Simulation summary

* Cd4Pd3 (C2/m): PBE mean first-shell distance at the Pd site 2.808 Å